DFT results

Crystal  Symmetry  System  Method  Remark  Result  experiment
monoclinic silicon dioxide  C2/m, No. 12  -  DFT-r2SCAN  -  transverse sound velocity v<sub>t</sub> of the polycrystalline aggregate 6.359 km/s; Debye temperature from elastic wave velocities 1042 K  SiO2 (amorphous): transverse speed of sound 3.76 km/s; SiO2 (α-quartz, P3121): Debye temperature 558 K (low-temperature limit)
hexagonal CsZnP  P-6m2, No. 187  -2.4% uniaxial deformation along [1-100]  DFT-PBEsol  -  volume per atom 27 A^3/atom  -
monoclinic C<sub>6</sub>H<sub>8</sub>N<sub>8</sub>S<sub>8</sub>  C2/m, No. 12  external pressure of 3 GPa  rVV10  -  volume per atom 12 A^3/atom  -
Cr3Ir13  Amm2  -  DFT-HSE06  -  average DOS within approximately ±0.4 eV of the Fermi level 0.638 states/eV per atom; spin polarization around the Fermi energy 17.61 %; maximum local spin moment 3.085 Bohr magnetons  -
monoclinic Ag<sub>5</sub>Au<sub>3</sub>  P2/m, No. 10  -  DFT-HSE06  without LO-TO splitting  highest Γ-point phonon frequency 152 1/cm  -
cubic RbBaP  F-43m, No. 216  -  DFT-HSE06  -  calculated min. direct gap 1.890 eV; median optical transition energy E<sub>med</sub> 4.333 eV  -
La5Cd2Sn  I4/mcm  -  PET-OMat-S (machine-learned potential)  -  volume per atom 32 A^3/atom  -
tetragonal AgPbSeF  P4/nmm, No. 129  +1% (001) biaxial strain  DFT-PBEsol  -  hole effective mass (harmonic mean over directions) 0.485 m0; total energy per atom referenced to zero strain 0.920 meV atom⁻¹; mean in-plane stress σ<sub>∥</sub> (positive = tensile) 0.770 GPa  -